An As-on-O substitution (AsO) in monoclinic O2Zr (O site, CN = 3 (Zr), d_avg = 2.09 Å, M = 0 μB (q = +5), 1 μB (q = +4), metastable at q = +4) was studied in DFT-HSE06 (remark: it has rearranged away from the named sites; one charge is never the lowest (negative U); from an extrapolated curve; such barriers missed their lab check, and real ones can be far lower), where its classical capture barrier from the configuration-coordinate curves (electron capture at charge +5) equals 0.67 eV.
A W-on-Hf substitution (WHf) in polar orthorhombic HfO2 in Pca21 (overall spin moment 1 μB when the defect charge is +1, 2 μB when it is 0) was studied in HISS (remark: such barriers missed their lab check, and real ones can be far lower), where its classical capture barrier from the configuration-coordinate curves (electron capture at charge +1) equals 1.06 eV, its Marcus capture barrier (electron capture at charge +1) equals 1.04 eV and its Marcus capture barrier (hole capture at charge 0) equals 1.94 eV.
Within DFT-r2SCAN, the Hf-vacancy pair (HfSi–VN) in beta-N4Si3 (N site, CN = 3 (Si), d_avg = 1.74 Å, M = 0 μB (q = -1), 1 μB (q = -2), metastable at q = -1) (remark: such barriers missed their lab check, and real ones can be far lower) is found to have a classical capture barrier from the configuration-coordinate curves (electron capture at charge -1) of 0.08 eV and a Marcus capture barrier (electron capture at charge -1) of 0.07 eV.
The S-N pair (S_{C}–N_{i}) in 4H-CSi (at the h site of C, total magnetic moment 1 μ_B for q = 0 and 0 μ_B for q = -1, metastable configuration for q = -1) was studied in DFT-HSE06 (remark: one charge is never the lowest (negative U); one charge would lose its carrier to a band; such barriers missed their lab check, and real ones can be far lower), where its classical capture barrier from the configuration-coordinate curves (electron capture at charge 0) equals 0.07 eV and its Marcus capture barrier (electron capture at charge 0) equals 0.07 eV.
Si on As's site next to a vacancy of As in zinc-blende GaAs in F-43m (net spin 0 μB at charge +2 and 1 μB at charge +1) was studied in DFT-HSE06 (remark: one charge is never the lowest (negative U); such barriers missed their lab check, and real ones can be far lower), where its classical capture barrier from the configuration-coordinate curves (hole capture at charge +1) equals 0.01 eV and its Marcus capture barrier (hole capture at charge +1) equals 0.00 eV.
Within DD-r2SCAN, a N-on-O substitution (NO) in rutile GeO2 in P42/mnm (total spin moment of 0 μB in the +5 charge state and 1 μB in the +4 charge state, with a metastable structure in the +4 charge state) (remark: it has rearranged away from the named sites; the same atoms are lower as another defect; an unsure charge correction; such barriers missed their lab check, and real ones can be far lower) is found to have a classical capture barrier from the configuration-coordinate curves (hole capture at charge +4) of 0.43 eV.
A Nb-on-Mg substitution (NbMg) in periclase (MgO) (overall spin moment 2 μB when the defect charge is +1, 3 μB when it is 0) was studied in HISS (remark: the carrier changes its orbital on the way; such barriers missed their lab check, and real ones can be far lower), where its classical capture barrier from the configuration-coordinate curves (electron capture at charge +1) equals 0.27 eV and its Marcus capture barrier (electron capture at charge +1) equals 0.27 eV.
A Mn-on-Ti substitution (MnTi) in anatase (O2Ti) (overall spin moment 2 μB when the defect charge is +1, 3 μB when it is 0) was studied in DD-r2SCAN (remark: the same atoms are lower as another defect; the spin is unsure; may be a broken-symmetry spin state; the host also self-traps holes; from an extrapolated curve; such barriers missed their lab check, and real ones can be far lower), where its classical capture barrier from the configuration-coordinate curves (hole capture at charge 0) equals 0.02 eV and its Marcus capture barrier (hole capture at charge 0) equals 0.03 eV.
Within DFT-HSE06, Ca on Ga's site next to Cd on Ga's site in wurtzite GaN in P63mc (net spin 0 μB at charge 0 and 1 μB at charge -1) (remark: the spin is unsure; may be a broken-symmetry spin state; the carrier's state changes on the way, so the curve is extrapolated; from an extrapolated curve; such barriers missed their lab check, and real ones can be far lower) is found to have a classical capture barrier from the configuration-coordinate curves (electron capture at charge 0) of 1.84 eV and a Marcus capture barrier (electron capture at charge 0) of 2.28 eV.
Within DD-r2SCAN, a Te-on-O substitution (TeO) in cubic In2O3 (overall spin moment 0 μB when the defect charge is +2, 1 μB when it is +1) (remark: one charge is never the lowest (negative U); from an extrapolated curve; such barriers missed their lab check, and real ones can be far lower) is found to have a classical capture barrier from the configuration-coordinate curves (electron capture at charge +2) of 0.03 eV and a Marcus capture barrier (electron capture at charge +2) of 0.04 eV.
As on Ge's site next to C on Ge's site in diamond-cubic Ge in Fd-3m (net spin 0 μB at charge +1 and 1 μB at charge 0) was studied in DFT-r2SCAN (remark: a lower electronic state was found; the pair isn't bound at some charges; such barriers missed their lab check, and real ones can be far lower), where its classical capture barrier from the configuration-coordinate curves (hole capture at charge 0) equals 0.10 eV.
Within DD-r2SCAN, the Ga-Ga pair (GaSi–GaSi) in diamond cubic Si in Fd-3m (overall spin moment 1 μB when the defect charge is -1, 0 μB when it is -2) (remark: the pair isn't bound at some charges; such barriers missed their lab check, and real ones can be far lower) is found to have a classical capture barrier from the configuration-coordinate curves (electron capture at charge -1) of 0.00 eV, a Marcus capture barrier (electron capture at charge -1) of 0.01 eV and a Marcus capture barrier (hole capture at charge -2) of 0.56 eV.
A Ga vacancy defect (VGa) in zincblende GaSb (overall spin moment 1 μB when the defect charge is -2, 0 μB when it is -3) was studied in HISS (remark: from an extrapolated curve; such barriers missed their lab check, and real ones can be far lower), where its classical capture barrier from the configuration-coordinate curves (hole capture at charge -3) equals 0.83 eV.
Within HISS, an Au-on-Al substitution (AuAl) in alpha-Al2O3 (overall spin moment 1 μB when the defect charge is +1, 2 μB when it is 0) (remark: from an extrapolated curve; such barriers missed their lab check, and real ones can be far lower) is found to have a classical capture barrier from the configuration-coordinate curves (hole capture at charge 0) of 0.41 eV.
The Li-N pair (LiZn–NO) in monoclinic GaInO4Zn in P2/m (ordered-cation model, O site with local environment Ga×2, Zn×2, mean 2.03 Å, N↑ − N↓ equivalent to 1 μB at q = +1 and 0 μB at q = 0) was studied in DD-r2SCAN (remark: one charge is never the lowest (negative U); from an extrapolated curve; such barriers missed their lab check, and real ones can be far lower), where its classical capture barrier from the configuration-coordinate curves (hole capture at charge 0) equals 0.13 eV.
A Mn-on-Hf substitution (MnHf) in zircon-type HfO4Si (overall spin moment 4 μB when the defect charge is +1, 3 μB when it is 0) was studied in DFT-r2SCAN (remark: the spin is unsure; from an extrapolated curve; such barriers missed their lab check, and real ones can be far lower), where its classical capture barrier from the configuration-coordinate curves (hole capture at charge 0) equals 0.12 eV and its Marcus capture barrier (hole capture at charge 0) equals 0.13 eV.
A P antisite on the In site (PIn) in zincblende InP (total spin moment of 1 μB in the +1 charge state and 0 μB in the 0 charge state, with a metastable structure in the 0 charge state) was studied in DFT-HSE06 (remark: such barriers missed their lab check, and real ones can be far lower), where its classical capture barrier from the configuration-coordinate curves (electron capture at charge +1) equals 0.00 eV, its Marcus capture barrier (electron capture at charge +1) equals 0.00 eV, its classical capture barrier from the configuration-coordinate curves (hole capture at charge 0) equals 1.30 eV and its Marcus capture barrier (hole capture at charge 0) equals 0.90 eV.
A vacancy of Si next to interstitial H in zinc-blende SiGe in F-43m (an ordered alloy, net spin 0 μB at charge +1 and 1 μB at charge 0) was studied in HISS (remark: the carrier changes its orbital on the way; from an extrapolated curve; such barriers missed their lab check, and real ones can be far lower), where its classical capture barrier from the configuration-coordinate curves (electron capture at charge +1) equals 1.65 eV.
Vanadium (V, which isn't a vacancy) on Al's site in wurtzite AlN in P63mc (net spin 0 μB at charge +2 and 1 μB at charge +1) was studied in HISS (remark: such barriers missed their lab check, and real ones can be far lower), where its classical capture barrier from the configuration-coordinate curves (hole capture at charge +1) equals 0.07 eV and its Marcus capture barrier (hole capture at charge +1) equals 0.07 eV.
Within DFT-HSE06, Bi on La's site in hexagonal La2O3 in P-3m1 (net spin 0 μB at charge 0 and 1 μB at charge -1, in a metastable form at charge 0) (remark: one charge is never the lowest (negative U); the host also self-traps holes; such barriers missed their lab check, and real ones can be far lower) is found to have a classical capture barrier from the configuration-coordinate curves (hole capture at charge -1) of 2.04 eV.
Within DFT-r2SCAN, F on O's site next to a vacancy of Ga in beta-Ga2O3 in C2/m (on the Ga site with 4 O neighbours at a mean 1.84 Å and the O site with 3 Ga neighbours at a mean 1.91 Å, net spin 1 μB at charge -1 and 0 μB at charge -2, in a metastable form at charge -1) (remark: the host also self-traps holes; from an extrapolated curve; such barriers missed their lab check, and real ones can be far lower) is found to have a classical capture barrier from the configuration-coordinate curves (hole capture at charge -2) of 0.02 eV and a Marcus capture barrier (hole capture at charge -2) of 0.00 eV.
A vacancy of Zn in zinc-blende ZnSe in F-43m (net spin 0 μB at charge 0 and 1 μB at charge -1, in a metastable form at charge -1) was studied in DD-r2SCAN (remark: one vibration describes it poorly; from an extrapolated curve; such barriers missed their lab check, and real ones can be far lower), where its classical capture barrier from the configuration-coordinate curves (electron capture at charge 0) equals 0.01 eV.
An Al-on-Sn substitution (AlSn) in tetragonal rutile O2Sn (overall spin moment 1 μB when the defect charge is 0, 0 μB when it is -1) was studied in DFT-r2SCAN (remark: such barriers missed their lab check, and real ones can be far lower), where its classical capture barrier from the configuration-coordinate curves (electron capture at charge 0) equals 0.63 eV.
La on Zr's site in HfZrO4 in Pc (net spin 2 μB at charge +1 and 1 μB at charge 0) was studied in DD-r2SCAN (remark: the same atoms are lower as another defect; the host also self-traps holes; from an extrapolated curve; such barriers missed their lab check, and real ones can be far lower), where its classical capture barrier from the configuration-coordinate curves (hole capture at charge 0) equals 0.01 eV and its Marcus capture barrier (hole capture at charge 0) equals 0.03 eV.
The S-Zr pair (SO–ZrSi) in alpha-quartz O2Si (total spin moment of 1 μB in the +3 charge state and 0 μB in the +2 charge state, with a metastable structure in the +3 charge state) was studied in HISS (remark: it has rearranged away from the named sites; an unsure charge correction; such barriers missed their lab check, and real ones can be far lower), where its classical capture barrier from the configuration-coordinate curves (hole capture at charge +2) equals 0.12 eV and its Marcus capture barrier (hole capture at charge +2) equals 0.13 eV.